Mg2CdZn2O5 (R3m), R3m order with 20% unlike pairs
functional: PBE
energy relative to the R3m ordering with 40% unlike pairs: -2.445 meV atom⁻¹